We ran r²SCAN on a neutral Pt-on-Ru antisite (next to 3 Rh and 9 Ru) in Ru3RhPt2 (space group P3m1) (54-atom cell) and found that its average DOS within approximately ±0.4 eV of the Fermi level is 1.042 states/eV per atom. When a Mg dopant on an Al site in fluorite-type AuAl₂ (6.25% Mg doping) is calculated with r²SCAN, the lattice parameter a is 6.029 angstrom, the ⟨dNN⟩ (dopant site, 4-fold coordination) is 2.660 angstrom and the per-atom volume change ΔV/V0 is 0.905 %.